Computed values

Pb7S6Se (#148), Se(S)^{0}, 28-site supercell / DFT-PBEsol / computed highest occupied to lowest unoccupied eigenvalue gap 0.160 eV